One impact of a neutral 35 eV Ar atom on clean Ru(0001) (θ = 0° from the surface normal, impact parameter b = 0.77 Å (Ru, top layer) and 1.30 Å (Ru, depth 2.0 Å), T_slab = 0 K, depth = 0 at the topmost host atom, negative above) was studied in r2SCAN molecular dynamics (remark: one trajectory, not a mean), where its gain in potential energy (at 129.3 fs) equals 14.42 eV.